Calculations on Ga2Cu2Se7Cl8 [C2/c] with r2SCAN+rVV10 yield an in-plane effective electron mass m*e,∥ of 2.6 m₀, an electron effective mass mn* (density of states) of 8.1 m₀, a conduction band effective density of states Nc at 300 K of 5.8e+20 cm⁻³, an energy difference between the first and second conduction bands of 0.00 eV, an effective mass of holes of 4.8 m₀ and a mh* (∥ layers) of 4.1 m₀.
Calculations on LaSbS2Br2 [P21/c] with r2SCAN+rVV10 yield an in-plane effective electron mass m*e,∥ of 3.3 m₀, an electron effective mass mn* (density of states) of 3.6 m₀, a conduction band effective density of states Nc at 300 K of 1.7e+20 cm⁻³, an energy difference between the first and second conduction bands of 0.00 eV, an effective mass of holes of 2.4 m₀ and a mh* (∥ layers) of 2.0 m₀.
Calculations on ordered Sn0.25Ge0.75S [Pm] with r2SCAN+rVV10 yield an in-plane effective electron mass m*e,∥ of 0.78 m₀, an electron effective mass mn* (density of states) of 1.6 m₀, a conduction band effective density of states Nc at 300 K of 4.9e+19 cm⁻³, an energy difference between the first and second conduction bands of 0.23 eV, an effective mass of holes of 0.90 m₀ and a mh* (∥ layers) of 0.73 m₀.
Calculations on AsTeSe2 [P1] with r2SCAN+rVV10 yield an in-plane effective electron mass m*e,∥ of 1.1 m₀, an electron effective mass mn* (density of states) of 1.2 m₀, a conduction band effective density of states Nc at 300 K of 3.5e+19 cm⁻³, an energy difference between the first and second conduction bands of 0.13 eV, an effective mass of holes of 1.0 m₀ and a mh* (∥ layers) of 1.1 m₀.
With r2SCAN+rVV10, we obtain for TcSrBr6 [C2/m] an in-plane effective electron mass m*e,∥ of 5.4 m₀, an electron effective mass mn* (density of states) of 6.5 m₀, a conduction band effective density of states Nc at 300 K of 4.2e+20 cm⁻³, an E(next same-spin CB) − E(lowest CB) of 0.01 eV, an effective mass of holes of 2.6 m₀ and a mh* (∥ layers) of 2.8 m₀.
Calculations on HgNF [P21/c] with r2SCAN+rVV10 yield an in-plane effective electron mass m*e,∥ of 0.49 m₀, an electron effective mass mn* (density of states) of 1.8 m₀, a conduction band effective density of states Nc at 300 K of 6.1e+19 cm⁻³, an energy difference between the first and second conduction bands of 1.16 eV, an effective mass of holes of 1.2 m₀ and a mh* (∥ layers) of 0.81 m₀.
Calculations on kingite (Al3(PO4)2F3·7H2O) with r2SCAN+rVV10 yield an in-plane effective electron mass m*e,∥ of 0.56 m₀, an electron effective mass mn* (density of states) of 0.55 m₀, a conduction band effective density of states Nc at 300 K of 1e+19 cm⁻³, an energy difference between the first and second conduction bands of 1.53 eV, an effective mass of holes of 18 m₀ and a mh* (∥ layers) of 12 m₀.
Calculations on C8H6CdClN3O3S [P21] with r2SCAN+rVV10 yield an in-plane effective electron mass m*e,∥ of 14 m₀, an electron effective mass mn* (density of states) of 12 m₀, a conduction band effective density of states Nc at 300 K of 1.1e+21 cm⁻³, an energy difference between the first and second conduction bands of 0.00 eV, an effective mass of holes of 4.5 m₀ and a mh* (∥ layers) of 3.1 m₀.
With r2SCAN+U+rVV10, we obtain for Mn3CuCl8 [C2/m] an in-plane effective electron mass m*e,∥ of 2.1 m₀, an electron effective mass mn* (density of states) of 3.1 m₀, a conduction band effective density of states Nc at 300 K of 1.4e+20 cm⁻³, an E(next same-spin CB) − E(lowest CB) of 3.49 eV, an effective mass of holes of 2.7 m₀ and a mh* (∥ layers) of 2.2 m₀.
With r2SCAN+rVV10, we obtain for CrSbS4 [C2/m] an in-plane effective electron mass m*e,∥ of 1.1 m₀, an electron effective mass mn* (density of states) of 2.9 m₀, a conduction band effective density of states Nc at 300 K of 1.2e+20 cm⁻³, an E(next same-spin CB) − E(lowest CB) of 0.92 eV, an effective mass of holes of 1.3 m₀ and a mh* (∥ layers) of 3.8 m₀.
With r2SCAN+rVV10, we obtain for C12H18AgN5O3S [Pmn21] an in-plane effective electron mass m*e,∥ of 3.8 m₀, an electron effective mass mn* (density of states) of 8.6 m₀, a conduction band effective density of states Nc at 300 K of 6.4e+20 cm⁻³, an energy difference between the first and second conduction bands of 0.00 eV, an effective mass of holes of 13 m₀ and a mh* (∥ layers) of 11 m₀.
Calculations on NpTl4S4 [C2/m] with r2SCAN+rVV10 yield an in-plane effective electron mass m*e,∥ of 4.6 m₀, an electron effective mass mn* (density of states) of 5.9 m₀, a conduction band effective density of states Nc at 300 K of 3.6e+20 cm⁻³, an E(next same-spin CB) − E(lowest CB) of 0.01 eV, an opposite-spin CB edge relative to the overall CB minimum of 0.59 eV and an effective mass of holes of 0.82 m₀.
With r2SCAN+rVV10, we obtain for SnNS [P21/c] an in-plane effective electron mass m*e,∥ of 0.20 m₀, an electron effective mass mn* (density of states) of 1.2 m₀, a conduction band effective density of states Nc at 300 K of 3.1e+19 cm⁻³, an energy difference between the first and second conduction bands of 0.33 eV, an effective mass of holes of 0.28 m₀ and a mh* (∥ layers) of 0.19 m₀.
Calculations on NbVS4 [Cmm2] with r2SCAN+rVV10 yield an in-plane effective electron mass m*e,∥ of 2.4 m₀, an electron effective mass mn* (density of states) of 3.7 m₀, a conduction band effective density of states Nc at 300 K of 1.8e+20 cm⁻³, an E(next same-spin CB) − E(lowest CB) of 0.16 eV, an effective mass of holes of 3.9 m₀ and a mh* (∥ layers) of 3.6 m₀.
With r2SCAN+rVV10, we obtain for Bi2OS2 [C2/m] an in-plane effective electron mass m*e,∥ of 1.2 m₀, an electron effective mass mn* (density of states) of 1.1 m₀, a conduction band effective density of states Nc at 300 K of 2.7e+19 cm⁻³, an energy difference between the first and second conduction bands of 0.31 eV, an effective mass of holes of 2.3 m₀ and a mh* (∥ layers) of 2.1 m₀.
Calculations on PuSe2Br2 [P-1] with r2SCAN+rVV10 yield an in-plane effective electron mass m*e,∥ of 36 m₀, an electron effective mass mn* (density of states) of 16 m₀, a conduction band effective density of states Nc at 300 K of 1.7e+21 cm⁻³, an E(next same-spin CB) − E(lowest CB) of 0.01 eV, a mh* (∥ layers) of 49 m₀ and a mh* (DOS) of 14 m₀.
Calculations on Fe2TeO3Cl2 [P21/m] with r2SCAN+U+rVV10 yield an in-plane effective electron mass m*e,∥ of 1.8 m₀, an electron effective mass mn* (density of states) of 1.9 m₀, a conduction band effective density of states Nc at 300 K of 6.6e+19 cm⁻³, an E(next same-spin CB) − E(lowest CB) of 0.29 eV, an effective mass of holes of 8.5 m₀ and a mh* (∥ layers) of 18 m₀.
Calculations on PdAs2F12 [P-1] with r2SCAN+rVV10 yield an in-plane effective electron mass m*e,∥ of 18 m₀, an electron effective mass mn* (density of states) of 15 m₀, a conduction band effective density of states Nc at 300 K of 1.5e+21 cm⁻³, an E(next same-spin CB) − E(lowest CB) of 0.00 eV, an effective mass of holes of 16 m₀ and a mh* (∥ layers) of 11 m₀.
Calculations on C16H22CdN4O8 [P-1] with r2SCAN+rVV10 yield an in-plane effective electron mass m*e,∥ of 1.7 m₀, an electron effective mass mn* (density of states) of 3.2 m₀, a conduction band effective density of states Nc at 300 K of 1.5e+20 cm⁻³, an energy difference between the first and second conduction bands of 1.30 eV, an effective mass of holes of 3.1 m₀ and a mh* (∥ layers) of 3.2 m₀.
With r2SCAN+U+rVV10, we obtain for NaMnBr3 [Ama2] an in-plane effective electron mass m*e,∥ of 0.59 m₀, an electron effective mass mn* (density of states) of 0.58 m₀, a conduction band effective density of states Nc at 300 K of 1.1e+19 cm⁻³, an E(next same-spin CB) − E(lowest CB) of 0.15 eV, an effective mass of holes of 5.7 m₀ and a mh* (∥ layers) of 7.3 m₀.
With r2SCAN+rVV10, we obtain for HfS3 [P21/m] an in-plane effective electron mass m*e,∥ of 0.45 m₀, an electron effective mass mn* (density of states) of 1.4 m₀, a conduction band effective density of states Nc at 300 K of 4e+19 cm⁻³, an energy difference between the first and second conduction bands of 0.64 eV, an effective mass of holes of 0.86 m₀ and a mh* (∥ layers) of 0.61 m₀.
Calculations on TlSbO2 [C2/c] with r2SCAN+rVV10 yield an in-plane effective electron mass m*e,∥ of 0.33 m₀, an electron effective mass mn* (density of states) of 0.38 m₀, a conduction band effective density of states Nc at 300 K of 6e+18 cm⁻³, an energy difference between the first and second conduction bands of 0.34 eV, an effective mass of holes of 1.1 m₀ and a mh* (∥ layers) of 1.3 m₀.
Calculations on Ag3Br2Cl4 [C2/m] with r2SCAN+rVV10 yield an in-plane effective electron mass m*e,∥ of 4.0 m₀, an electron effective mass mn* (density of states) of 4.4 m₀, a conduction band effective density of states Nc at 300 K of 2.3e+20 cm⁻³, an E(next same-spin CB) − E(lowest CB) of 0.94 eV, an effective mass of holes of 1.6 m₀ and a mh* (∥ layers) of 1.3 m₀.
With r2SCAN+rVV10, we obtain for RbHg3Br7 [C2/m] an in-plane effective electron mass m*e,∥ of 0.35 m₀, an electron effective mass mn* (density of states) of 0.48 m₀, a conduction band effective density of states Nc at 300 K of 8.3e+18 cm⁻³, an energy difference between the first and second conduction bands of 1.11 eV, an effective mass of holes of 1.7 m₀ and a mh* (∥ layers) of 2.4 m₀.